SiGe (F-43m), on the lattice of SiSn by AM05 → calculated band gap 0.00 eV; vs measured: Si0.5Ge0.5 (alloy, amorphous): optical gap 1.45 eV (film, hydrogenated a-Si,Ge:H, about 50 at.% Ge, glow discharge, Tauc plot)
HfTiS4, sheet, +2% biaxial strain in its plane by DFT (PBEsol) → calculated band gap 0.58 eV
Sr2TlAsI2 (P-6m2, #187), +1.5% (0001) biaxial strain by DFT (PBE) → calculated band gap 0.39 eV
EuPd2Ge2 (P4/nmm, #129) by DFT (PBE) → calculated band gap 0.00 eV
CrB4 (Immm) by AM05 → calculated band gap 0.00 eV
MoWS2Te2 (P-6m2, #187), (0001) biaxial strain, ε∥ = +1.5%, ε⊥ = 0 by DFT (LDA) → calculated band gap 0.00 eV
Zn4S3Se (Pm, #6), uniaxially strained by -0.75% along [001] by DFT (r2SCAN) → calculated band gap 2.43 eV
NaFeSn2O6 (C2/c, #15), -1.6% (001) biaxial strain by LAK (remark: not the ground state) → calculated band gap 1.93 eV